Computed values

Q: What does DFT-r2SCAN give for MnFeF5 in C2/c?
A: The largest spin moment on one atom is 4.560 μB.

Q: What does PW91 give for LaFeLu2O6 in Amm2?
A: The largest spin moment on one atom is 3.916 μB.